DFT results

[optB88-vdW] Ag2AsS3 (#44), -3% biaxial strain parallel to (100) (remark: doubtful: the average over energy may be far from the value at the Fermi level itself, and can even change the other way): density of electronic states g(E) within roughly 0.2 eV on either side of the Fermi level = 0.720 states/eV per atom
[r²SCAN] Sc3Li2Zn (#123) (remark: without LO-TO splitting): ω_max(Γ) = 371 cm-1
[r²SCAN+D3(BJ)-ATM] Sc2MgSe4 (#160): electron effective mass m* = 1.09 m0
[SevenNet-0 (machine-learned potential)] Ba2AlTaO6 (#225): formation energy from the elements = -3.0 eV atom⁻¹
[LDA] Sr2Ca2Mg2AsP3 (#8), strained +2.25% in shear between [001] and [010]: calculated energy gap = 1.0 eV
[PET-OMAD-S (machine-learned potential)] Hg3Se2Te (P3m1): single-crystal elastic constant C44 = 10.51 GPa, Poisson's ratio (Hill) = 0.375, polycrystalline longitudinal sound velocity = 2.795 km/s, S-wave velocity of the polycrystalline material = 1.250 km/s, Debye temperature from elastic constants = 134.1 K
[GGA-PBEsol] PbSn4Se5 (#166): single-crystal elastic constant C44 = 50.67 GPa, Poisson's ratio (Hill) = 0.258, polycrystalline longitudinal sound velocity = 3.822 km/s, S-wave velocity of the polycrystalline material = 2.182 km/s, Debye temperature from elastic constants = 241.4 K
[r²SCAN+D4] In2Al2PAs3 (P-4m2), +1% biaxial strain in the (110) plane: E_strain = 1.543 meV atom⁻¹, average in-plane stress (σxx + σyy)/2 (tensile > 0) = 0.992 GPa
[mTASK] KAgCdS2 (P2/c): directionally averaged hole effective mass (harmonic mean) = 1.242 m0
[r²SCAN] Cd4ZnSTe4 (R3m) (remark: without LO-TO splitting): ω_max(Γ) = 270 cm-1
[TASK] As2SSe2 (#166), +3% biaxial strain parallel to (0001): calculated direct gap Eg,dir = 0.706 eV
[CAM-B3LYP] CsHF (#12): calculated direct gap Eg,dir = 10.47 eV